NbIr [Pmma], Hf substituting for Nb (site 1 of 2), 1 in 12 | TM | density of states within about 0.4 eV of the Fermi level: 0.874 states/eV per atom
monoclinic Ga6N5As [Cm, #8], point defect Va_Ga^{0} (site 2 of 6), 24-atom host supercell | r2SCAN+SOC (remark: doubtful: a label or description may not fit the structure that was computed) | density of states within about 0.4 eV of the Fermi level: 0.192 states/eV per atom
orthorhombic GaAlNAs [P2221, #17], point defect Sb_As, 1-in-8 replacement | GGA-PBEsol | density of states within about 0.4 eV of the Fermi level: 0.178 states/eV per atom
D0c Pt3Al, point defect Ni_Al, 12.5% Ni doping | AM05+SOC | density of states within about 0.4 eV of the Fermi level: 0.803 states/eV per atom